First-principles data

| Compound | Space group | Case | Theory | Computed band-gap energy [eV] | measured |
|---|---|---|---|---|---|
| ZrPN3 | Amm2, No. 38 | - | PBEsol | 0.58 | - |
| SnSi2C3 | P3m1 | -3% biaxial strain in the (0001) plane | PBEsol0 | 1.31 | - |
| Mo2AlAgO8 | P2, No. 3 | (001) in-plane biaxial strain of -3% | PBE | 0.84 | - |
| Pt3GeSi | Cmcm, No. 63 | (001) in-plane biaxial strain of -3% | PBEsol | 0.00 | - |
| B2PN | - | 2D form, +3% equibiaxial in-plane strain | AM05 | 1.87 | - |
| pyrochlore-type Zr2La2O7 | - | - | WC | 3.87 | - |
| Ta2Si | I4/mcm, No. 140 | (001) in-plane biaxial strain of +1% | PBE | 0.00 | unstrained Ta2Si (I4/mcm): band gap = 0 eV (metallic, no gap) |
| AlGa7P3As5 | Cm, No. 8 | +1.5% [001] uniaxial strain | HSE06@PBE | 1.42 | - |
| LuAlO3 | R32 | on the lattice of GaAlO3 | PBEsol | 5.41 | - |
| NiPtCoCu | Pmmm, No. 47 | - | PW91 | 0.00 | - |
| Sn2TiZrS8 | C2/m, No. 12 | (001) in-plane biaxial strain of -3.6% | HSE03 | 0.70 | - |
| SnSi4Ge5 | I-4m2, No. 119 | (001) in-plane biaxial strain of +3% | HSE06 | 0.52 | - |